transition-state theory on rev-vdW-DF2//r2SCAN+rVV10 predicts that the reaction Ru(EtCp)2 → C14H17Ru* + H* (by C-H scission; Ru(EtCp)2 = bis(ethylcyclopentadienyl)ruthenium) at a full inhibitor layer of trimethoxy(propyl)silane (bound by Si(nPr)(OMe)3 → SiC5H13O2* + CH2O* + ½ H2; 2.0 per nm²) on pristine Mo(110) (lateral cell area 1.54 nm², under 10 Pa of gas) (remark: not checked against measurements; an unconfirmed saddle; assumes that the H is carried off; with estimated vibrations) has a log10 of the net rate per site in s⁻¹ at 150 °C, ignoring competing reactions of -3.9, a log10 of the net rate per site in s⁻¹ at 250 °C, ignoring competing reactions of -3.4 and a log10 of the net rate per site in s⁻¹ at 350 °C, ignoring competing reactions of -3.1.

transition-state theory on optB88-vdW//r2SCAN+rVV10 predicts that the reaction O-[C4H12NSi]* + AlMe3 → O-AlMe2* + [C4H12NSi]Me (AlMe3 = trimethylaluminium) at a full inhibitor layer of bis(dimethylamino)dimethylsilane (bound by SiMe2(NMe2)2 + H* → SiC4H12N* + C2H7N; 2.1 per nm²) on a-SiO2 slab with 4.1 surface OH per nm² (lateral cell area 1.45 nm², under 10 Pa of gas) (remark: not checked against measurements; one patch of a glass that a learned potential made; other bonds change too; the slab has a lower form; with estimated vibrations) has a log10 of the net rate per site in s⁻¹ at 150 °C, ignoring competing reactions of -10.0, a log10 of the net rate per site in s⁻¹ at 250 °C, ignoring competing reactions of -8.0 and a log10 of the net rate per site in s⁻¹ at 350 °C, ignoring competing reactions of -7.0.

transition-state theory on r2SCAN+rVV10 gives the reaction SiH2I2 → SiH2I* + I* on pristine Cu(111) (lateral cell area 0.88 nm², under 10 Pa of gas) (remark: this method missed its lab check on sticking probabilities; an upper limit; no saddle was found; the adsorbed molecule has a nearly broken bond) a log10 of the net rate per site in s⁻¹ at 150 °C, ignoring competing reactions of 4.2, a log10 of the net rate per site in s⁻¹ at 250 °C, ignoring competing reactions of 4.1, a log10 of the net rate per site in s⁻¹ at 350 °C, ignoring competing reactions of 4.1 and a log10 of the net rate per site in s⁻¹ at 450 °C, ignoring competing reactions of 4.1.

transition-state theory on HSE06-D3(BJ)//r2SCAN+rVV10 gives the reaction [C6H5N]H* + AlMe2(OiPr) → [C6H5N]AlMe(OiPr)* + CH4 (AlMe2(OiPr) = isopropoxodimethylaluminium) at a full inhibitor layer of aniline (bound by aniline + OH* → C6H6N* + H2O; 4.5 per nm²), less one molecule per cell, on amorphous Al2O3 with 7.2 OH per nm² (1.11 nm² cell, gas at 10 Pa) (remark: not checked against measurements; one patch of a glass that a learned potential made; the slab has a lower form; with estimated vibrations) a log10 of the net rate per site in s⁻¹ at 150 °C, ignoring competing reactions of -6.2, a log10 of the net rate per site in s⁻¹ at 250 °C, ignoring competing reactions of -6.2 and a log10 of the net rate per site in s⁻¹ at 350 °C, ignoring competing reactions of -6.1.

transition-state theory on r2SCAN+rVV10 gives the reaction N-H* + MoOF4 → N-MoOF3* + HF at a full inhibitor layer of acetic acid (bound by AcOH + NH2* → C2H3O2* + NH3; 4.3 per nm²) on amorphous Si3N4, surface groups: 4.3 NH2/nm² + 4.3 NH/nm² (lateral cell area 1.16 nm², under 10 Pa of gas) (remark: not checked against measurements; a structure isn't fully relaxed; from a constrained structure, not a true saddle; its edge-sharing tetrahedra may be unusually reactive; one patch of a glass that a learned potential made; the slab has a lower form; with estimated vibrations) a log10 of the net rate per site in s⁻¹ at 250 °C, ignoring competing reactions of 0.2, a log10 of the net rate per site in s⁻¹ at 400 °C, ignoring competing reactions of 0.5 and a log10 of the net rate per site in s⁻¹ at 550 °C, ignoring competing reactions of 0.7.

transition-state theory on HSE06-D3(BJ)//r2SCAN+rVV10 predicts that the reaction F* + aniline → NHPh* + HF on amorphous HfO2 with 6.7 × 10¹⁴ F atoms/cm² (lateral cell area 1.19 nm², under 10 Pa of gas) (remark: r2SCAN+rVV10 missed its lab check on sticking probabilities; includes a rearrangement of the surface; one patch of a glass that a learned potential made; the slab has a lower form) has a log10 of the net rate per site in s⁻¹ at 150 °C, ignoring competing reactions of -12.8, a log10 of the net rate per site in s⁻¹ at 250 °C, ignoring competing reactions of -7.8, a log10 of the net rate per site in s⁻¹ at 350 °C, ignoring competing reactions of -5.5 and a log10 of the net rate per site in s⁻¹ at 450 °C, ignoring competing reactions of -4.8.

transition-state theory on r2SCAN+rVV10 predicts that the reaction HfCp(NMe2)3 → Hf(C5H5)(NMe2)2* + NMe2* (HfCp(NMe2)3 = (cyclopentadienyl)tris(dimethylamido)hafnium) at a full inhibitor layer of 2,2,6,6-tetramethyl-3,5-heptanedione (enol) (bound by Hthd → C11H19O2* + ½ H2; 1.3 per nm²) on bare W(110) (1.48 nm² cell, gas at 10 Pa) (remark: not checked against measurements; from a constrained structure, not a true saddle; the final products' energy is unknown; the inhibitors move aside, over an unknown barrier; with estimated vibrations) has a log10 of the net rate per site in s⁻¹ at 150 °C, ignoring competing reactions of -37.4, a log10 of the net rate per site in s⁻¹ at 250 °C, ignoring competing reactions of -31.6 and a log10 of the net rate per site in s⁻¹ at 350 °C, ignoring competing reactions of -27.7.

transition-state theory on optB88-vdW//r2SCAN+rVV10 predicts that the reaction O-H* + RuCp2 → O-Ru(C5H5)* + CpH (RuCp2 = bis(cyclopentadienyl)ruthenium) on TiN(111) ending in a complete oxygen layer at the would-be nitrogen sites, with every third O atom bonded to H (lateral cell area 0.93 nm², under 10 Pa of gas) (remark: r2SCAN+rVV10 missed its lab check on sticking probabilities; the path was followed in a higher electronic state) has a log10 of the net rate per site in s⁻¹ at 150 °C, ignoring competing reactions of -14.1, a log10 of the net rate per site in s⁻¹ at 250 °C, ignoring competing reactions of -11.3, a log10 of the net rate per site in s⁻¹ at 350 °C, ignoring competing reactions of -9.4 and a log10 of the net rate per site in s⁻¹ at 450 °C, ignoring competing reactions of -8.0.

transition-state theory on optB88-vdW//r2SCAN+rVV10 gives the reaction O-H* + Ru(tmm)(CO)3 → O-Ru(CO)3(tmm·H)* (Ru(tmm)(CO)3 = tricarbonyl(trimethylenemethane)ruthenium) at a full inhibitor layer of 3-hexyne (bound by hexyne + H* → C6H11*; 2.7 per nm²) on a-TiO2 slab with 4.1 surface OH per nm² (lateral cell area 1.46 nm², under 10 Pa of gas) (remark: not checked against measurements; one patch of a glass that a learned potential made; the product can fall back, so it assumes a further step that takes 1 s; with estimated vibrations) a log10 of the net rate per site in s⁻¹ at 150 °C, ignoring competing reactions of -18.6, a log10 of the net rate per site in s⁻¹ at 250 °C, ignoring competing reactions of -17.7 and a log10 of the net rate per site in s⁻¹ at 350 °C, ignoring competing reactions of -17.1.

transition-state theory on rev-vdW-DF2//r2SCAN+rVV10 gives the reaction BuSH → C4H9S* + H* (by C-H scission; BuSH = butanethiol) on bare Ru(10-10) (0.92 nm² cell, gas at 10 Pa) (remark: this method missed its lab check on sticking probabilities; assumes that the H is carried off; its electronic state is in doubt; r2SCAN+rVV10's magnetism here may be an artefact; with estimated vibrations) a log10 of the net rate per site in s⁻¹ at 150 °C, ignoring competing reactions of 4.4, a log10 of the net rate per site in s⁻¹ at 250 °C, ignoring competing reactions of 4.4, a log10 of the net rate per site in s⁻¹ at 350 °C, ignoring competing reactions of 4.3 and a log10 of the net rate per site in s⁻¹ at 450 °C, ignoring competing reactions of 4.3.

transition-state theory on HSE06-D3(BJ)//r2SCAN+rVV10 predicts that the reaction MoO2Cl* + H2 → MoHOCl(OH)* on hydroxylated monoclinic ZrO2(-111), with 4.5 bridging OH per nm², carrying the product of O-H* + MoO2Cl2 → O-MoO2Cl* + HCl (lateral cell area 1.33 nm², under 10 Pa of gas) (remark: not checked against measurements; the precursor's own reaction is doubtful; the product can fall back, so it assumes a further step that takes 1 s; with estimated vibrations) has a log10 of the net rate per site in s⁻¹ at 150 °C, ignoring competing reactions of -16.1, a log10 of the net rate per site in s⁻¹ at 250 °C, ignoring competing reactions of -14.9, a log10 of the net rate per site in s⁻¹ at 350 °C, ignoring competing reactions of -14.4 and a log10 of the net rate per site in s⁻¹ at 450 °C, ignoring competing reactions of -14.0.